[transition-state theory on rev-vdW-DF2//r2SCAN+rVV10] hydroxylated α-quartz SiO₂(101̄0) with 7.6 vicinal silanols nm⁻², etch step (*O)2SiF2 + HF(g) + NH3(g) → (*O)SiF3 + *OH + NH3(g) (HF breaking the Si-O back bond, with NH3 as the proton's relay; once the site has reacted with 1 HF), in-plane cell area of 1.31 nm² (remark: r2SCAN+rVV10 missed its lab check on barriers; a lower path may exist; a proton is already shared or passed in the adsorbed state; the products lie above the transition state): log10 of the rate constant in s⁻¹ for reaction from the adsorbed state at 25 °C = -4.5, log10 of the rate constant in s⁻¹ for reaction from the adsorbed state at 250 °C = 3.1, log10 of the rate constant in s⁻¹ for reaction from the adsorbed state at 600 °C = 7.2